Calculated properties

formula  symmetry  system  method  remark  ΔE_sub [eV]
Zn5SSe3Te  R3m  Br substituting for S, 1 in 4  PET-OMat-S (machine-learned potential)  -  0.64
β1-Cu3Al  -  W_Cu (next to 4 Al and 4 Cu), 1 in 24  r2SCAN  -  1.99
Mg2Zn6S5Se3  P3m1, no. 156  Al_Zn (site 3 of 6), 1 in 18  r2SCAN  -  1.26
AuCu6Sn5  Pm  In substituting for Sn (site 4 of 5), 1 in 10  BEEF-vdW  doubtful: it includes the strain energy of another functional's geometry  0.08
γ′-Ni3Al  -  Mg_Ni, 1 in 24  LDA  doubtful: it includes the strain energy of another functional's geometry  0.50
hexagonal Ga2S3  P61  Se substituting for S (site 1 of 3), 1 in 18  PBEsol  -  0.27
ZrV2O7  Pa-3  Sb substituting for Zr, 1 in 4  PBEsol  -  7.18
body-centered cubic Mo  -  Rh_Mo, 1 in 32  MACE-MPA-0 (machine-learned potential)  -  0.69
Ti2AlSn  P4/mmm, no. 123  Hf_Ti, 1 in 16  OFR2  doubtful: it includes the strain energy of another functional's geometry  0.15
MnFe5Ge3  P-31m, no. 162  Mo_Mn (8-fold site), 1 in 4  PBEsol  -  0.60
FeSi  Pm-3m, no. 221  Sb_Fe, 1 in 16  PBEsol  -  7.70
Bi5SbTe9  P3m1  Zr substituting for Bi (site 4 of 5), 1 in 15  HSE06+D3(BJ)  doubtful: it includes the strain energy of another functional's geometry  -1.26
CaPd3Si2  Imm2, no. 44  Al_Si (site 2 of 2), 1 in 12  HSE06  -  -0.61
ceria (CeO2)  Fm-3m, no. 225  Nb_Ce, 1 in 8  LDA  doubtful: it includes the strain energy of another functional's geometry  3.33
GeSi7  Pmn21, no. 31  P_Ge, 1 in 4  LAK  doubtful: it includes the strain energy of another functional's geometry  0.48
CuAl7  P4/mmm, no. 123  Au_Cu, 1 in 4  r2SCAN  -  -0.30
SrRu2Ge2  I4/mmm, no. 139  As_Ge, 1 in 10  r2SCAN  -  -0.62
Hf2GaC  R3m, no. 160  Sn_Ga, 1 in 7  LDA  doubtful: it includes the strain energy of another functional's geometry  -0.37
Ga6AlAs5Sb2  P1, no. 1  Si_Sb (next to 3 Al and 1 Ga), 1 in 6  MS-PBEl  doubtful: it includes the strain energy of another functional's geometry  0.56
Ba2Sc2O5  Pbam, no. 55  Se_O (site 2 of 3), 1 in 20  MACE-MPA-0 (machine-learned potential)  -  4.18
Pu3Si2  P4/mbm, no. 127  Al_Si, 1 in 12  PBEsol  -  1.17
Ca5Sb3  P63/mcm  In substituting for Sb, 1 in 12  PET-MAD-S 1.6 (machine-learned potential)  -  1.86
LiCaGaN2  P21/c, no. 14  P_N (site 2 of 2), 1 in 16  r2SCAN+D4  -  1.63
SnSi3  P3m1, no. 156  Sb_Si (site 3 of 9), 1 in 27  PET-MAD-S 1.6 (machine-learned potential)  -  0.38
CdS  R3m, no. 160  Se_S (site 3 of 3), 1 in 12  LDA  doubtful: it includes the strain energy of another functional's geometry  0.34
Sc2GaAl3N6  P4mm, no. 99  Y_Sc (site 1 of 2), 1 in 8  SCAN+rVV10  doubtful: it includes the strain energy of another functional's geometry  1.92
CaSb  P-62m  Cd substituting for Sb (site 2 of 2), 1 in 18  PET-OMAD-S (machine-learned potential)  -  1.03
Ti4Co7Ge6  Im-3m, no. 229  Mo_Ti, 1 in 8  PET-OMat-S (machine-learned potential)  -  1.92
MgHg2Te3  Cm  I substituting for Te (next to 2 Hg and 2 Mg), 1 in 18  PET-MAD-S 1.6 (machine-learned potential)  -  -0.50
HgZn6S5Se2  Cm, no. 8  N_S (site 1 of 5), 1 in 15  r2SCAN+D4  doubtful: it includes the strain energy of another functional's geometry  3.24
Y2IrSi2  C2/m, no. 12  Ge_Si (next to 1 Ir, 1 Si and 7 Y), 1 in 12  r2SCAN  -  -0.12
Ta5As2P3  P-6m2, no. 187  Sb_P (site 2 of 2), 1 in 9  GAM  doubtful: it includes the strain energy of another functional's geometry  2.84